DFT results

Measurements on Na2CoSiO4 (phase not stated) find an ordered moment of 2.7 μB (for Co, 1.2 K).
Q: What does GGA-PBE give for monoclinic sodium cobalt orthosilicate?
A: The largest local moment is 2.34 μB, the magnetisation μ0M is 0.00 T and the energy of the lowest non-ferromagnetic order relative to the ferromagnetic state is -1 meV per magnetic atom.

Task: estimate the GGA-PBE result for RbVTe2 [No. 164].
Answer: largest local moment 2.09 μB, magnetisation μ0M 0.18 T, absolute value of the spin polarization at EF 99 % and energy of the lowest non-ferromagnetic order relative to the ferromagnetic state 1 meV per magnetic atom

Q: What does r²SCAN+U give for V5O8 [No. 12]?
A: The largest local moment is 1.47 μB, the magnetisation μ0M is 0.76 T and the energy of the lowest non-ferromagnetic order relative to the ferromagnetic state is 6 meV per magnetic atom.

Q: What does r²SCAN+rVV10 give for AgVF4 [I41md]?
A: The largest local moment is 1.48 μB, the magnetisation μ0M is 0.00 T and the energy of the lowest non-ferromagnetic order relative to the ferromagnetic state is -8.5 meV per magnetic atom.

Task: estimate the r²SCAN result for MnIr2 [No. 62].
Answer: largest local moment 3.43 μB, magnetisation μ0M 0.00 T, absolute value of the spin polarization at EF 0.0 % and energy of the lowest non-ferromagnetic order relative to the ferromagnetic state -165.9 meV per magnetic atom

Q: What does r²SCAN give for LiMn2AsN [No. 123]?
A: The largest local moment is 3.42 μB, the magnetisation μ0M is 0.00 T, the absolute value of the spin polarization at EF is 0.0 % and the energy of the lowest non-ferromagnetic order relative to the ferromagnetic state is -226 meV per magnetic atom.

Q: What does r²SCAN+D4 give for LiTiTe2 [No. 164]?
A: The largest local moment is 0.93 μB, the magnetisation μ0M is 0.12 T, the absolute value of the spin polarization at EF is 100 % and the energy of the lowest non-ferromagnetic order relative to the ferromagnetic state is 2 meV per magnetic atom.

Q: What does r²SCAN+U give for Ba8Co6Nb2O23 [No. 164] (remark: the magnetic order is undecided)?
A: The largest local moment is 2.88 μB, the magnetisation μ0M is 0.22 T and the energy of the lowest non-ferromagnetic order relative to the ferromagnetic state is 0.0 meV per magnetic atom.

Q: What does r²SCAN give for GdSeF [No. 129]?
A: The largest local moment is 6.93 μB, the magnetisation μ0M is 0.00 T and the energy of the lowest non-ferromagnetic order relative to the ferromagnetic state is -1 meV per magnetic atom.

Task: estimate the r²SCAN+U result for CuCoF6 [No. 12].
Answer: largest local moment 3.08 μB, magnetisation μ0M 0.00 T and energy of the lowest non-ferromagnetic order relative to the ferromagnetic state -211 meV per magnetic atom

Q: What does r²SCAN+U give for Sr2YUO6 [No. 14] (remark: the magnetic order is undecided)?
A: The largest local moment is 0.90 μB, the magnetisation μ0M is 0.08 T and the energy of the lowest non-ferromagnetic order relative to the ferromagnetic state is 0.0 meV per magnetic atom.

Task: estimate the r²SCAN+U result for FeTiSbO6 [No. 102].
Answer: largest local moment 4.04 μB, magnetisation μ0M 0.00 T and energy of the lowest non-ferromagnetic order relative to the ferromagnetic state -10 meV per magnetic atom